When the (112̄0) face of TaWN₂ (P6̄m2) (film 5.8 angstroms in thickness) is calculated with r²SCAN, the density of states within about 0.2 eV of the Fermi level is 0.566 states/eV per atom.

When the (010) face of AlMo (Cmmm) (film 8.7 angstroms in thickness) is calculated with GGA-PBE, the work function is 4.26 eV.

We ran GGA-PBEsol on the (100) face of Cd₂SSe (P4/nmm) (film 10.0 angstroms in thickness) and found that its work function is 4.63 eV.

We ran MACE-MPA-0 (machine-learned potential) on O substituting for N (next to 3 Hf and 3 Nb) in Hf2Zr2NbN5 (R3m) (1 in 20) and found that its substitution energy is -1.43 eV.